Simulation summary

Calculations on the (10-10) surface of ZnIr2Sn2 in P-3m1 (11.3 Å film) with DFT-PBEsol yield a density of states within about 0.2 eV of the Fermi level of 0.466 states/eV per atom. With DFT-PBEsol, we obtain for FeCo3 in I4/mmm, No. 139 a transverse speed of sound in a polycrystal of 3.311 km/s and an elastic Debye temperature of 501.4 K. With DFT-PBEsol, we obtain for LaCoPoO6 in P312, No. 149 an elastic constant C33 of 169.9 GPa, an elastic constant C44 of 56.80 GPa, a Poisson's ratio (Hill average) of 0.332, a longitudinal speed of sound in a polycrystal of 5.537 km/s, a transverse speed of sound in a polycrystal of 2.777 km/s and an elastic Debye temperature of 389.4 K. With DFT (LDA), we obtain for Ag_Pt (next to 12 Pt) in Pt7Cu in Fm-3m, No. 225 (on 1 of 28 sublattice sites) a density of states within about 0.4 eV of the Fermi level of 1.151 states/eV per atom.